Computed values

[DFT-r2SCAN] Na6BaO4 (P42/nmc): nearest neighbours (Na–O) = 2.32 Å, nearest neighbours (Ba–O) = 2.52 Å
[DFT-r2SCAN] Cu3Ti8S16 (No. 12): nearest neighbours (Cu–S) = 2.40 Å, nearest neighbours (Ti–S) = 2.41 Å
[DFT-r2SCAN] Eu2AmTaO6 (No. 14): nearest neighbours (Ta–O) = 2.00 Å, nearest neighbours (Am–O) = 2.35 Å, nearest neighbours (Eu–O) = 2.42 Å
[DFT-r2SCAN] ordered Hf0.5Ti1.5Ru (No. 123): nearest neighbours (Ti–Ru) = 2.65 Å, nearest neighbours (Hf–Ti) = 2.97 Å
[r2SCAN+rVV10] NaAsTe2 (No. 5): nearest neighbours (As–Te) = 2.61 Å, nearest neighbours (Na–Te) = 3.06 Å
[DFT-r2SCAN] Au4ZnSn (No. 10): nearest neighbours (Au–Au) = 2.70 Å, nearest neighbours (Au–Zn) = 2.71 Å, nearest neighbours (Au–Sn) = 2.88 Å
[DFT-r2SCAN] LuY3S4 (No. 12): nearest neighbours (Lu–S) = 2.69 Å, nearest neighbours (Y–S) = 2.75 Å
[r2SCAN+rVV10] Fr4O5At (No. 79): nearest neighbours (O–At) = 1.95 Å, nearest neighbours (Fr–O) = 3.00 Å
[DFT-r2SCAN] PdIrF6 (No. 163): nearest neighbours (Ir–F) = 1.94 Å, nearest neighbours (Pd–F) = 2.18 Å
[DFT-r2SCAN] Ti2Pt9Cu (P4/mmm): nearest neighbours (Ti–Pt) = 2.68 Å, nearest neighbours (Pt–Pt) = 2.75 Å, nearest neighbours (Pt–Cu) = 2.76 Å
[r2SCAN+U+rVV10] CuAu2InO6 (C2/c): nearest neighbours (Cu–O) = 1.86 Å, nearest neighbours (Au–O) = 1.95 Å, nearest neighbours (In–O) = 2.19 Å
[DFT-r2SCAN] BaNbRuAs2 (No. 119): nearest neighbours (Nb–As) = 2.56 Å, nearest neighbours (Ru–As) = 2.56 Å, nearest neighbours (Ba–As) = 3.42 Å